Simulation summary

Task: estimate the LAK result for YSc$_2$AlN$_4$ (C2) (remark: doubtful: it includes the strain energy of another functional's geometry).
Answer: formation enthalpy -1.68 eV/atom